DFT results

r2SCAN meta-GGA run on Ge2 Pd6 S1 in #157, V_Pd^{0} (4-fold site), 27-atom host supercell finished: density of states within about 0.4 eV of the Fermi level = 0.391 states/eV per atom
SCAN run on C1 Ge7 in #160, -1.6% biaxial strain in the (111) plane finished: density of states within about 0.4 eV of the Fermi level = 0.095 states/eV per atom
HSE06+D3(BJ) run on PtSeTe in P-3m1, neutral Pt vacancy (next to 3 Se and 3 Te), 36-atom cell finished: density of states within about 0.4 eV of the Fermi level = 0.259 states/eV per atom
r2SCAN+D3(BJ)-ATM run on B11 TiAg, Sb_Ti, sublattice concentration 1/16 finished: density of states within about 0.4 eV of the Fermi level = 0.563 states/eV per atom
HSE06 hybrid DFT run on Ge1 Se1 Zn1 in #156 finished: density of states within about 0.4 eV of the Fermi level = 0.311 states/eV per atom
HSE06 hybrid DFT run on Ag5 Cu2 in #12, V_Cu^{0}, 35-atom host supercell finished: density of states within about 0.4 eV of the Fermi level = 0.238 states/eV per atom
r2SCAN+rVV10 run on B2 CoFe finished: density of states within about 0.4 eV of the Fermi level = 0.418 states/eV per atom, spin polarisation near the Fermi level = -36.58 %, largest spin moment on one atom = 3.084 μB; vs experiment: ordered moment = 2.9 μB (for Fe, ordered alloy, neutron diffraction and magnetometer)
GAM run on Ge1 Mn2 Ni3 in #166, Ga_Ge, sublattice concentration 1/4 finished: density of states within about 0.4 eV of the Fermi level = 0.650 states/eV per atom, spin polarisation near the Fermi level = -30.13 %, net spin moment of the cell = 36.49 μB, largest spin moment on one atom = 3.933 μB
r2SCAN meta-GGA run on As4 S3 Si1 Y8 in #166, Ne_i^{0}, 32-atom host supercell finished: density of states within about 0.4 eV of the Fermi level = 0.215 states/eV per atom
r2SCAN+SOC run on Nb5Se4 in I4/m, La substituting for Nb (7-fold site), 1 in 15 finished: density of states within about 0.4 eV of the Fermi level = 0.511 states/eV per atom
DFT (PBEsol) run on Cs2TaBrI5 in I4mm, S substituting for Br, 1 in 4 finished: density of states within about 0.4 eV of the Fermi level = 0.618 states/eV per atom
r2SCAN meta-GGA run on VRh2 in Pnma finished: density of states within about 0.4 eV of the Fermi level = 0.869 states/eV per atom
rev-vdW-DF2 run on Rh26 Zr1 in #225 finished: density of states within about 0.4 eV of the Fermi level = 1.345 states/eV per atom
vdW-DF-cx run on Al6 Nb1 Ni3 Ta2 in #8 finished: density of states within about 0.4 eV of the Fermi level = 0.640 states/eV per atom
r2SCAN meta-GGA run on Al2 Ir3 Mn1 in #164, Ge_Al, sublattice concentration 1/12 finished: density of states within about 0.4 eV of the Fermi level = 0.276 states/eV per atom, spin polarisation near the Fermi level = 59.33 %, largest spin moment on one atom = 3.853 μB
DFT (PBEsol) run on As2 La1 Rh1 Ru1 in #119, V_Rh^{0}, 25-atom host supercell finished: density of states within about 0.4 eV of the Fermi level = 0.552 states/eV per atom